Computed values

At the DFT (LDA) level, TiMoN<sub>2</sub> (P-3m1) (+0.5% biaxial strain in the (0001) plane) shows a calculated band gap of 0.00 eV.